We ran HSE on a complex of substitutional La on the Hf site and substitutional Y on the Hf site in monoclinic HfO2 (charge -1, spin 1/2, about C1 symmetry, nucleus: Y with 7 O at 2.15 to 2.46 Å, part of the defect, 2.17 Å from the atom with the most spin) (remark: this charge is never the stable one) and found that its site spin magnetisation (Voronoi-cell integration) is -0.008 electrons, its integrated s spin density inside the atomic PAW sphere is -0.002 electrons, its integrated p spin density inside the atomic PAW sphere is -0.004 electrons, its d-projected spin magnetization within the atom's PAW sphere is -0.010 electrons and its f component of the site's PAW-sphere spin magnetisation is 0.001 electrons.